Simulation summary

PBE+SOC predicts that Pb2Cd2SSe3 (Pm) has a computed smallest direct gap of 0.527 eV.
HSE06+D3(BJ) predicts that a freestanding sheet of In₅GaTe₂Se₄ has a computed smallest direct gap of 1.964 eV.